First-principles data

Calculations on the (110) RhPt2Pd8 surface in C2/m, No. 12 (11.2 Å film) with PET-MAD-S 1.6 (machine-learned potential) yield a surface energy γ of 1.98 J/m2. With optB88-vdW, we obtain for the (110) Y3PdZn2 surface in P4/mmm, No. 123 (7.5 Å film) (remark: doubtful: it includes the strain energy of another functional's geometry) a surface energy γ of 1.24 J/m2. Calculations on the (110) surface of ZrTi2Mn in P4/mmm (8.5 Å film) with PET-OMat-S (machine-learned potential) yield a surface energy γ of 1.60 J/m2. With vdW-DF2, we obtain for the (010) TaIr5 surface in Cmmm, No. 65 (11.6 Å film) a surface energy γ of 1.96 J/m2. Calculations on the (010) Ti2CoNiSi2 surface in Pmc21, No. 26 (13.8 Å film) with r2SCAN+rVV10 yield a surface energy γ of 3.02 J/m2. With SevenNet-l3i5 (machine-learned potential), we obtain for the (10-10) TaAgS2 surface in P63/mmc, No. 194 (11.4 Å film) a surface energy γ of 0.87 J/m2. Calculations on the (010) ordered Ta0.5Nb0.5W3 surface in Imm2, No. 44 (9.0 Å film) with PBEsol yield a surface energy γ of 3.34 J/m2. Calculations on the (11-20) CoPt2Ni3 surface in P3m1, No. 156 (5.3 Å film) with PBEsol yield a surface energy γ of 2.37 J/m2. With TM, we obtain for the (001) HfB12 surface in Fm-3m, No. 225 (11.0 Å film) a surface energy γ of 4.11 J/m2. With mBEEF, we obtain for the (10-10) surface of Nb2CuAl3 in P63/mmc (8.8 Å film) (remark: doubtful: it includes the strain energy of another functional's geometry) a surface energy γ of 2.13 J/m2. Calculations on the (001) surface of TiFeP in Pnma (6.7 Å film) with r2SCAN (remark: doubtful) yield a surface energy γ of 2.19 J/m2. With HSEsol, we obtain for the (100) V2IrTe6 surface in C2/m, No. 12 (9.6 Å film) (remark: doubtful: it includes the strain energy of another functional's geometry) a surface energy γ of 0.54 J/m2. With PBEsol, we obtain for the (001) YAu4 surface in C2/m, No. 12 (9.4 Å film) a surface energy γ of 1.30 J/m2. With PET-OMAD-S (machine-learned potential), we obtain for the (001) Ru2Si surface in C2/m, No. 12 (21.7 Å film) a surface energy γ of 2.55 J/m2. Calculations on the (11-20) Ga3Al2P3Sb2 surface in R3m, No. 160 (8.1 Å film) with MACE-MPA-0 (machine-learned potential) yield a surface energy γ of 0.49 J/m2. With PBEsol+D3(BJ), we obtain for the (110) ordered Mg0.5Zn0.5Te surface in I-42d, No. 122 (15.5 Å film) (remark: doubtful: it includes the strain energy of another functional's geometry) a surface energy γ of 0.61 J/m2.